* Cu3TaS2Te2 (Cmm2), -3% [010] uniaxial strain: HISS+SOC theoretical E_g (direct) 2.489 eV
* K2Li2TiSe4 (C222): HSE theoretical E_g (direct) 2.804 eV, hole conductivity effective mass (directional harmonic mean) 0.856 m_0